We ran harmonic transition-state theory on r²SCAN+rVV10//rev-vdW-DF2 on the reaction Ru(acac)* + O* → Ru* + CH3C(O)2CHC(CH3)O* on Ru(0001) (acac: acetylacetonate) (remark: the same calculation in rev-vdW-DF2 missed its lab check on barriers; the saddle is only one stage's, and another may be higher; DFT didn't follow the whole path) and found that its log10 of the forward rate constant in s⁻¹ (200 °C, per site at unit coverages) is -7.0, its log10 of the forward rate constant in s⁻¹ (300 °C, per site at unit coverages) is -3.8, its log10 of the forward rate constant in s⁻¹ (400 °C, per site at unit coverages) is -1.6 and its log10 of the backward rate constant in s⁻¹ (300 °C, per site at unit coverages) is 6.2.

When gaseous tBu (name: tert-butyl radical) is calculated with ωB97M-V//ωB97X-D3(BJ) (remark: not checked against measurements; the ion is at best metastable), the anion vertical detachment energy is 0.33 eV.

We ran HSE06 on a vacant O site in monoclinic HfO₂ in P2₁/c, No. 14 (charge -2, spin 1, on the O site with 4 Hf at a mean 2.20 Å, about C1 symmetry, nucleus: Hf with 6 O at 2.09 to 2.25 Å, 3.25 Å from the atom with the most spin) (remark: hardly checked against measurements for such a metal; the ground state is unsure; the orbital term is left out, and may be large; the isotropic part lacks core polarization) and found that its isotropic ¹⁷⁷Hf hyperfine coupling a is -5.85 MHz and its axial ¹⁷⁷Hf hyperfine coupling b (A∥ = a + 2b) is 3.26 MHz.

We ran rev-vdW-DF2 on CCCC adsorbed on the Si-terminated CoSi₂(111) surface (remark: the surface itself rearranges) and found that its net Bader charge on the adsorbate is -4.23 e, its work function change on adsorption (one adsorbate per 1.12 nm²) is -0.30 eV and its highest harmonic wavenumber of the adsorbate is 1208 cm-1.